formula & space group & case & method & remark & result \\
\hline
an isolated pair of neutral Ar and Y atoms & - & lowest electronic state found, relative to the separate atoms & scalar-relativistic LDA & not checked against measurements & interaction energy (2 Å apart) 2.967 eV; interaction energy (2.2 Å apart) 1.231 eV; interaction energy (2.4 Å apart) 0.474 eV; interaction energy (2.6 Å apart) 0.164 eV; interaction energy (2.8 Å apart) 0.039 eV; interaction energy (3 Å apart) -0.014 eV \\
single Ru adatom on free-standing monolayer h-BN with one B monovacancy under 4% biaxial tensile strain & - & - & HSE06+rVV10 on r2SCAN+rVV10 geometries & not checked against measurements; leaving the opening costs more & barrier to pass through the sheet from where it lands 1.11 eV \\
vacancy of Ba paired with a vacancy of O at the 180° domain wall on (100) in tetragonal BaTiO3 & - & biaxially clamped to SrTiO$_{3}$ along a and b, one defect of charge 0 per 65 Å² of wall, on sites (0, 0, 0) and (-0.5, -0.5, 0) of the nonpolar prototype cell, wall translated as a flat plane & LDA on r2SCAN+rVV10 geometries & not checked against measurements; the defect partly reverses its neighbours; may not be converged with the cell's length & barrier for the wall to step through the defect (easier direction) 0.204 eV; barrier for the wall to step through the defect (harder direction) 0.218 eV; highest overall climb for the wall to pass the defect (easier direction) 0.412 eV; highest overall climb for the wall to pass the defect (harder direction) 0.439 eV \\
ZrVP & Pnma & r2SCAN structure, axes b < a < c & r2SCAN + Boltzmann transport with a constant mean free path & this method missed its lab check; the mean Hall coefficient's sign depends on the scattering that is assumed; the bands' parts of the mean Hall coefficient nearly cancel, so unequal scattering could change even its sign & ordinary weak-field Hall coefficient at 295 K (negative if electron-like) (field along a) 2.85 ×10⁻¹⁰ m³/C; ordinary weak-field Hall coefficient at 295 K (negative if electron-like) (field along b) 2.50 ×10⁻¹⁰ m³/C; ordinary weak-field Hall coefficient at 295 K (negative if electron-like) (field along c) -5.08 ×10⁻¹⁰ m³/C; ordinary weak-field Hall coefficient at 295 K (negative if electron-like) (averaged over directions) 0.089 ×10⁻¹⁰ m³/C \\
amorphous In-Ga-Zn oxide (In:Ga:Zn = 3:1:2) & - & O atom (neighbours Zn at 1.87 Å (which has 4 O), Ga at 1.97 Å (5 O), In at 2.13 Å (6 O), In at 2.34 Å (7 O)), defect-free, quenched sample 6 & DFT (r2SCAN) & not checked against measurements; a learned potential made the glass & initial-state O 1s binding-energy shift (relative to its element's mean in the defect-free film) 0.13 eV \\
WZ GaN(0001) between (0001)-oriented titanium plates with no voltage across them & - & 8 cation planes thick, hcp Ti strained to fit the film, single domain & RPBE on r2SCAN+rVV10 geometries & the same calculation in r2SCAN+rVV10 missed its lab check; an electrode reconstructed; an interface reacted; carriers spilled into the film in r2SCAN+rVV10, so barriers and fields reflect a pinned band edge, not the interface; includes any change in the interface's bonding & change in the electron barrier on polarization switching (pointing away from the electrode minus toward it) -1.20 eV \\
slab model of the orthorhombic Pca21 HfO$_{2}$ (101) surface (free-standing, 4 cation layers) & - & c as the polar axis, 1×2 slab, 1 O²⁻ removed from the negative side and placed on the positive side in each 73 Å² cell & r2SCAN+rVV10 & not checked against measurements; it may have no barrier to the lower form; only metastable; the k-mesh can miss a band edge & ionisation energy (polarization's positive face) 6.17 eV; ionisation energy (polarization's negative face) 6.19 eV; electron affinity (polarization's positive face) 2.85 eV; electron affinity (polarization's negative face) 2.87 eV; calculated band gap (counting any surface states) 3.32 eV \\
stack of HfO2/SiO2 on Si0.5Ge0.5(001) strained to Si & - & interface 4, the lower (001) face of Si0.5Ge0.5 against SiO2 & TASK & one small model of the interface; the alloy is an ordered stand-in; the same calculation in HSE06 missed its lab check & valence band offset (VBM of Si0.5Ge0.5 less that of amorphous SiO2) 4.07 eV; conduction band offset (CBM of amorphous SiO2 less that of Si0.5Ge0.5) 3.71 eV \\
Cu interstitial in a-Al$_{3}$O$_{3}$N & - & defect charge +2, E$_{F}$ at mid-gap, mean over cells (lowest-energy site in each) & DFT (r2SCAN) & not checked against measurements; a learned potential made the glass; charge or spin leaves the guest in some cells; the glass settled further in some cells & solution energy (against bulk Cu) 2.45 eV; solution energy (against a free Cu atom) -1.44 eV \\
amorphous InGaZnO4 & - & O atom (bonded to 1 In and 2 Ga; 3.01 Å from the defect) at an O vacancy (charge 0; the missing O was bonded to 3 In and 1 Ga; nearest metals In at 1.5 Å, In at 2.1 Å, Ga at 2.5 Å, In at 2.8 Å and Ga at 3.5 Å) & LAK on r2SCAN geometries & such values missed their lab check; a learned potential made the glass & quadrupole coupling C_Q of ¹⁷O 4.81 MHz \\
amorphous Si3N4 with 4.3 NH2 and 4.3 NH per nm² & - & reaction [C6H5S]* + Ru(tmm)(CO)3 → [C6H5S]Ru(tmm)(CO)2* + CO (Ru(tmm)(CO)3 = tricarbonyl(trimethylenemethane)ruthenium) at a full inhibitor layer of benzenethiol (bound by PhSH + NH2* → C6H5S* + NH3; 3.4 per nm²), less one molecule per cell,, 1.16 nm² cell & HSE06-D3(BJ)//r2SCAN+rVV10 & not checked against measurements; its edge-sharing tetrahedra may be unusually reactive; one patch of a glass that a learned potential made; the slab has a lower form & reaction energy (from the separated reactants to the adsorbed products) 1.55 eV; reaction energy (from the separated reactants to the separated products) 1.56 eV \\
alpha-cristobalite SiO$_{2}$ (101) surface carrying 4.9 × 10¹⁴ single silanols/cm² & - & band of the Si-O stretch of O bonded to Hf and Si (mixed with the Hf-O stretch of O bonded to Hf and Si; one mode per cell) at the reacting site after the step O-H* + HfBr4 → O-HfBr3* + HBr, 1.6 nm² surface cell & r2SCAN+rVV10 & such values missed their lab check in r2SCAN+rVV10; the product may have lower forms & harmonic wavenumber 1025 cm-1; harmonic wavenumber with D in place of H 1026 cm-1 \\
thermal ALD of RhAl on Al/Rh-terminated RhAl(110) from RhH(PF3)4, then Al(CH3)3 & - & doses: 10 Pa for 2 s then 100 Pa for 10 s, with 5 s purges & a mean-field microkinetic model on RPBE//rev-vdW-DF2 (worse than guessing on published processes) & this model missed its lab check; growth from the precursor alone may be false; saturation is unsure, as dense layers rebuild the surface; no growth of RhAl, with solid C favoured; that may be false, as this functional puts deposition too far uphill & net Al growth per cycle (100 °C) 0.00 atoms/nm²; net Rh growth per cycle (100 °C) 0.00 atoms/nm²; net Al growth per cycle (200 °C) 0.00 atoms/nm²; net Rh growth per cycle (200 °C) 0.00 atoms/nm²; net Al growth per cycle (300 °C) 0.00 atoms/nm²; net Rh growth per cycle (300 °C) 0.00 atoms/nm² \\
fcc Al Σ11 (113)[1$\bar{1}$0] symmetric tilt GB with Ti at the boundary & - & solute coverage 1.08 atoms/nm² & RPBE & the same calculation in r2SCAN missed its lab check & segregation energy from its most stable site in bulk Al (negative if bound) (most stable site) -0.06 eV \\
CCHCH$_{2}$CCCH$_{2}$CH$_{2}$CO/Ru(0001) adsorption system & - & - & rev-vdW-DF2 & - & net Bader charge on the adsorbate -1.26 e; work function change on adsorption (one adsorbate per 1.02 nm²) -0.91 eV; highest harmonic wavenumber of the adsorbate 3054 cm-1 \\
pristine Mo(110) & - & surface Mo atom (bonded to H and 10 Mo, and to C and In of the adsorbate; 0.3 Å above the adsorbate-free surface's top heavy atom) beside the adsorbed product of the step InMe3 → InMe2* + Me*, adsorbed at an areal density of 0.89/nm² & PBEsol ΔSCF on r2SCAN+rVV10 geometries & its lab check passed, but had no case like this; the product may have lower forms & core-level Mo 3d5/2 binding energy (from the Fermi level, calibrated to one measured line) 227.97 eV; core-level Mo 3d5/2 binding-energy shift (relative to the substrate's own line) 0.07 eV \\